First-principles data

Compound	Symmetry	Case	Theory	Remark	Result
α-quartz SiO₂	P3₂21, trigonal	O–As defect pair (Oᵢ–As_Si), charge +1, C1 symmetry, local vibrational mode: the only one, in a phonon gap	RPBE at r2SCAN's lattice	its lab check passed, but had no case like this	harmonic wavenumber 915 cm-1
H-saturated Si₀.₅Ge₀.₅(100)-(2×1) with one H per dimerized surface atom	-	band of the Ge-H stretch of GeH bonded to Ge and two Si (one mode per cell) at the reacting site after the step Si-H* + Hf(NMe2)4 → Si-Hf(NMe2)3* + HNMe2, 1.2 nm² supercell	r2SCAN+rVV10	one random arrangement of the alloy; the product may have lower forms	harmonic wavenumber 2050 cm-1; anharmonic wavenumber (Morse estimate) 1971 cm-1; harmonic wavenumber with D in place of H 1459 cm-1
diamond cubic Si	-	C–Au defect pair (C_Si–Au_Si), charge +1, Cs but nearly C3v symmetry, local vibrational mode: the highest of 2, mainly a stretch of Si-C	PBEsol at r2SCAN's lattice	-	harmonic wavenumber (64-site cell, one k-point) 691 cm-1
gaseous N(OH)⁺	-	doublet, cation of: hydroxonitrogen	ωB97X-D3(BJ)	-	harmonic wavenumber (mode 1 of 3 in ascending order) 1151 cm-1; harmonic wavenumber (mode 2 of 3 in ascending order) 1776 cm-1; harmonic wavenumber (mode 3 of 3 in ascending order) 3077 cm-1
AlN(101̄0) slab with a single H adsorbed on every top-layer N and a single NH₂ on every top-layer Al	-	band of the rock of NH2 bonded to Al (mixed with the Al-N stretch of NH2 bonded to Al; motion of the slab's own bonds; 4 modes per cell) at the reacting site before the step N-H* + Hf(NEtMe)4 → N-Hf(NEtMe)3* + HNEtMe, 0.9 nm² supercell	r2SCAN+rVV10	less sure, as it couples to atoms that were held	harmonic wavenumber (intensity-weighted mean) 732 cm-1; harmonic wavenumber with D in place of H 586 cm-1
β-Si₃N₄(0001) with 6.0 NH₂/nm² and 6.0 NH/nm²	-	band of the umbrella of CH3 bonded to C (2 modes per cell) at the reacting site after the step N-H* + Hf(MeCp)2Me(OMe) → N-Hf(MeCp)2(OMe)* + CH4, 1.5 nm² supercell	r2SCAN+rVV10	such values missed their lab check in r2SCAN+rVV10; the product may have lower forms	harmonic wavenumber (intensity-weighted mean) 1394 cm-1
alpha-GaN	-	Sc–Mg defect pair (Sc_Ga–Mg_Ga), charge -1, Cs symmetry, local vibrational mode: the 2nd highest of 3, in a phonon gap	r2SCAN meta-GGA	its lab check passed, but had no case like this	harmonic wavenumber 373 cm-1; harmonic wavenumber (²⁶Mg in place of ²⁴Mg at the defect's Mg) 368 cm-1
uncovered (0001) face of ruthenium	-	band of the up-and-down vibration of H bonded to three Ru (one mode per cell) at the reacting site after the step aniline → NHPh* + H* (aniline dissociates at a bond to H), 1.0 nm² supercell	DFT (PBEsol)	such values missed their lab check in r2SCAN+rVV10; the product may have lower forms	harmonic wavenumber 1150 cm-1
gaseous GeOF⁺	-	singlet, cation of: fluorooxogermanium	ωB97X-D3(BJ)	-	harmonic wavenumber (mode 1 of 4 in ascending order) 181 cm-1; harmonic wavenumber (mode 2 of 4 in ascending order) 183 cm-1; harmonic wavenumber (mode 3 of 4 in ascending order) 823 cm-1; harmonic wavenumber (mode 4 of 4 in ascending order) 1090 cm-1
HfO₂(1̄11) (monoclinic, hydroxylated, terminal OH 2.3/nm², bridging OH 2.3/nm²)	-	band of the symmetric Hf-O stretch of OH bonded to two Hf (mixed with the symmetric Hf-O stretch of O bonded to two Hf; skeletal bend at Hf bonded to two Cl and three O; one mode per cell) at the reacting site before the step (O)2HfCl2* + H2O → (O)2HfCl(OH)* + HCl (earlier: HfCl4 binds at O-H and loses Cl as HCl, then the grafted group loses Cl as HCl to another O-H), 1.3 nm² supercell	DFT (PBEsol)	such values missed their lab check in r2SCAN+rVV10; less sure, as it couples to atoms that were held	harmonic wavenumber 470 cm-1
rhombohedral perovskite AlLaO₃	-	N–Mg defect pair (N_O–Mg_Al), charge +3, C1 symmetry, local vibrational mode: the 2nd highest of 2 found about its light atoms, mainly a stretch of O-N	PBEsol at r2SCAN's lattice	its lab check passed, but had no case like this; the defect has a further local mode, which wasn't calculated	harmonic wavenumber 971 cm-1
4H-SiC	-	H–vacancy defect pair (Hᵢ–V_Si), 4H polytype, charge -2, C1 but nearly Cs symmetry, local vibrational mode: the highest of 3, mainly a stretch of C-H	PBEsol at r2SCAN's lattice	-	harmonic wavenumber 2826 cm-1
alpha-Al2O3	R-3c	C on Al's site, charge +3, C1 but nearly C3 symmetry, local vibrational mode: the 3rd highest of 3, mostly of atoms other than the defect's C	r2SCAN meta-GGA	its lab check passed, but had no case like this	harmonic wavenumber 1046 cm-1